Simulation summary

We ran transition-state theory on ωB97M-V//r²SCAN+rVV10 on the reaction OH* + BuSH → SBu* + H2O (BuSH = butanethiol) on HfO2(-111) (monoclinic, hydroxylated, terminal OH 2.3/nm², bridging OH 2.3/nm²) (surface cell area 1.31 nm², p = 10 Pa) (remark: r2SCAN+rVV10 missed its lab check on sticking probabilities; a lower path may exist; with estimated vibrations) and found that its log10 of the net rate per site in s⁻¹ at 150 °C, ignoring competing reactions is 2.2, its log10 of the net rate per site in s⁻¹ at 250 °C, ignoring competing reactions is 2.6, its log10 of the net rate per site in s⁻¹ at 350 °C, ignoring competing reactions is 2.5 and its log10 of the net rate per site in s⁻¹ at 450 °C, ignoring competing reactions is 2.4.

When the reaction O-[C3H9Si]* + AlHMe2 → O-AlHMe* + [C3H9Si]Me (AlHMe2 = hydridodimethylaluminium) at a full inhibitor layer of (dimethylamino)trimethylsilane (bound by SiMe3(NMe2) + H* → SiC3H9* + C2H7N; 2.8 per nm²) on amorphous SiO2 with 4.1 OH per nm² (1.45 nm² cell, gas at 10 Pa) is calculated with transition-state theory on optB88-vdW//r²SCAN+rVV10 (remark: not checked against measurements; one patch of a glass that a learned potential made; the slab has a lower form; with estimated vibrations), the base-10 logarithm of the unimolecular rate constant from the adsorbed state in s⁻¹ at 250 °C is -0.2.